First-principles data

Q: What does HSE06 hybrid DFT give for NaLa2SbO6 (R-3, no. 148)?
A: The calculated least direct gap is 6.18 eV, the calculated band gap with spin-orbit coupling is 5.78 eV and the calculated least direct gap with spin-orbit coupling is 6.17 eV.

Task: estimate the HSE06 hybrid DFT result for Eu4NiRe2O12 (R3m, no. 160).
Answer: calculated least direct gap 0.28 eV

Q: What does HSE06 hybrid DFT give for Ba2ZnIrO6 (Fm-3m)?
A: The calculated least direct gap is 1.91 eV.

Q: What does r2SCAN meta-GGA give for Li2AcPuO6 (R-3, no. 148)?
A: The calculated least direct gap is 2.25 eV and the calculated band gap with spin-orbit coupling is 1.67 eV.

Task: estimate the HSE06 hybrid DFT result for Gd3ReO7 (Cmcm, no. 63).
Answer: calculated least direct gap 1.65 eV

Task: estimate the HSE06 hybrid DFT result for RbK3Pa2Se6 (C2/m, no. 12).
Answer: calculated least direct gap 2.21 eV

Q: What does HSE06 hybrid DFT give for C13H14N2O2 (P-1, no. 2)?
A: The calculated least direct gap is 2.52 eV and the calculated band gap with spin-orbit coupling is 2.52 eV.

Task: estimate the HSE06 hybrid DFT result for niahite (NH4MnPO4·H2O).
Answer: calculated least direct gap 4.99 eV

Q: What does HSE06 hybrid DFT give for Ca3GeBr2 (Immm, no. 71)?
A: The calculated least direct gap is 0.77 eV and the calculated band gap with spin-orbit coupling is 0.60 eV.

Task: estimate the r2SCAN meta-GGA result for TbCu(SO4)(OH)3 (Pnma) (remark: 4f levels left out).
Answer: calculated least direct gap 2.03 eV

Q: What does r2SCAN meta-GGA give for KCdB3O6 (C2/c)?
A: The calculated least direct gap is 4.44 eV.

Q: What does HSE06 hybrid DFT give for K2ReF6 (P-3m1, no. 164)?
A: The calculated least direct gap is 4.15 eV.

Q: What does HSE06 hybrid DFT give for BiAsO4 (I41/amd, no. 141)?
A: The calculated least direct gap is 4.93 eV, the calculated band gap with spin-orbit coupling is 4.02 eV and the calculated least direct gap with spin-orbit coupling is 4.07 eV.

Q: What does HSE06 hybrid DFT give for Ca3H5Br (Cmcm, no. 63)?
A: The calculated least direct gap is 3.58 eV and the calculated band gap with spin-orbit coupling is 3.11 eV.

Task: estimate the HSE06 hybrid DFT result for Bi7Ta3O18 (P1, no. 1).
Answer: calculated least direct gap 3.89 eV and calculated band gap with spin-orbit coupling 3.33 eV

Task: estimate the r2SCAN+rVV10 result for Cs2ZnSiS4 (Fddd, no. 70).
Answer: calculated least direct gap 3.79 eV

Task: estimate the HSE06 hybrid DFT result for LaNpN3 (Pnma, no. 62).
Answer: calculated least direct gap 2.08 eV

Q: What does HSE06 hybrid DFT give for RbFeTe2 (C2/c, no. 15)?
A: The calculated least direct gap is 1.54 eV and the calculated band gap with spin-orbit coupling is 1.26 eV.

Q: What does HSE06 hybrid DFT give for Tl2ZnGeTe4 (I-42m)?
A: The calculated least direct gap is 0.71 eV, the calculated band gap with spin-orbit coupling is 0.56 eV and the calculated least direct gap with spin-orbit coupling is 0.56 eV.

Task: estimate the r2SCAN+rVV10 result for EuAg2GeSe4 (I222).
Answer: calculated least direct gap 0.15 eV

Task: estimate the r2SCAN+rVV10 result for CaHgGa2Cl8 (R-3).
Answer: calculated least direct gap 2.91 eV and calculated band gap with spin-orbit coupling 2.89 eV

Task: estimate the HSE06 hybrid DFT result for BAsSe4 (I-4).
Answer: calculated least direct gap 1.82 eV and calculated band gap with spin-orbit coupling 1.06 eV

Q: What does HSE06 hybrid DFT give for CsYPuI6 (P312)?
A: The calculated least direct gap is 1.50 eV.

Task: estimate the HSE06 hybrid DFT result for PbFCl-type CaBrF (P4/nmm).
Answer: calculated least direct gap 6.60 eV, calculated band gap with spin-orbit coupling 6.42 eV and calculated least direct gap with spin-orbit coupling 6.42 eV